{"compound": "BaVI4", "space_group": "P2/m", "system": "spins parallel", "method": "WC", "highest spin moment of any atom [Bohr magnetons]": 2.598}
{"compound": "U2RhIn8", "space_group": "P4/mmm", "method": "HISS", "remark": "not the ground state", "magnetization M [Bohr magnetons per atom]": 0.54}